Q: What does HSE06 give for Hf_Si near the o-Hf$_{0.5}$Zr$_{0.5}$O$_{2}$(100)/a-SiO$_{2}$ interface (4-coordinated site (all O) in amorphous SiO$_{2}$, 2.1 Å away from interface 2) (remark: one site in one model; includes a wider rearrangement of the stack; involves a charge at which the stack's own anions bond to each other; not converged with the cell's size; its depth differs with its charge; this method missed its lab check)?
A: The +2/0 CTL referenced to the VBM of amorphous SiO$_{2}$ is 2.27 eV and the E$_{CBM}$(a-SiO$_{2}$) − ε(+2/0) is 5.20 eV.

Q: What does HSE06 give for interstitial N near the interface of SiO2 on Si3N4 (3.1 Å into the amorphous Si3N4 from interface 1, bonded to 1 N + 2 Si at charge +1, bonded to 3 Si at charge -3) (remark: one site in one model; this method missed its lab check)?
A: The -1/-3 CTL referenced to the VBM of amorphous SiO$_{2}$ is 5.65 eV and the E$_{CBM}$(a-SiO$_{2}$) − ε(-1/-3) is 1.82 eV.